Computed values

DFT (r2SCAN) run on AcCuGa6 in P4/mmm finished: L* = 82, CIE a* = 0.00, CIELAB b* = -3, C*_ab = 3